Simulation summary

subsurface H interstitial at the Al-terminated Al3Ti(110) surface, 1.4 H atoms/nm², lowest-energy site 2.15–5 Å below the surface
functional: rev-vdW-DF2
Δz of H from the topmost clean-surface atoms (positive outward): -3.81 Å
closest hydrogen–titanium contact distance: 1.79 Å
closest hydrogen–aluminum contact distance: 1.92 Å
Bader effective charge of H: -1.08 e

the transition state for diffusion of H into the Mo(111) surface, 1.9 H atoms/nm², between its most stable site up to 2.15 Å deep and that 2.15 to 4.3 Å deep
functional: rev-vdW-DF2
Δz of H from the topmost clean-surface atoms (positive outward): -3.33 Å
closest hydrogen–molybdenum contact distance: 1.76 Å
Bader effective charge of H: -0.47 e

H/Ni(111) (ferromagnetic), weakest-bound H at 14.7 atoms/nm² (7/cell), most stable site, others still adsorbed
functional: rev-vdW-DF2
Δz of H from the topmost clean-surface atoms (positive outward): 0.94 Å
closest hydrogen–nickel contact distance: 1.66 Å
d(H–H) to the nearest other atom of the adlayer: 2.47 Å
Bader effective charge of H: -0.19 e
magnetic moment change of the slab: -3.7 μ_B